DFT results

[r²SCAN] Zr4CoPd (space group P4/mcc, no. 124): density of electronic states g(E) within roughly 0.4 eV on either side of the Fermi level = 1.053 states/eV per atom
[PBEsol] Mn2AlCoC4 (space group C2, no. 5): a = 6.160 Å, b-axis length = 8.575 Å, cell length c = 4.354 Å, D_calc = 4.977 g cm⁻³, average nearest-neighbor distance ⟨dNN⟩ = 1.853 Å, mean Al–neighbor distance (4 nearest neighbors) = 2.013 Å
[MS0] ordered In0.25Al0.75P0.5As0.5 (space group Pm, no. 6), neutral P interstitial (P_i), 32-atom supercell, referenced to the pure elements (remark: doubtful: it includes the strain energy of another functional's geometry): E_f = 2.9 eV
[r2SCAN+rVV10] Pb6SSe2Te3 (space group P3m1, no. 156), Ga-for-Pb substitution (Ga_Pb) (site 1 of 6), 1 out of 18 (remark: doubtful: a missing or small moment may come from starting with too little spin, or none): ΔE_sub = 1.3 eV
[PBEsol] LaNiAu2 (001) (space group Cmcm, no. 63), thickness t = 15.0 Å: density of electronic states g(E) within roughly 0.2 eV on either side of the Fermi level = 0.474 states/eV per atom
[PBEsol] ordered Sn0.25Si0.75Se2 (space group C2, no. 5): formation energy = -0.4 eV per atom
[B3PW91] ordered Ba2AuS2Br0.5Cl0.5 (space group P2/m, no. 10) (remark: doubtful: it includes the strain energy of another functional's geometry): Ba2AuS2Br–Ba2AuS2Cl mixing energy (R-3m endmembers as reference) = 23.20 meV/atom
[MACE-MPA-0 (machine-learned potential)] TiAgAuGa (space group P4/nmm): atomic volume = 17 Å³ per atom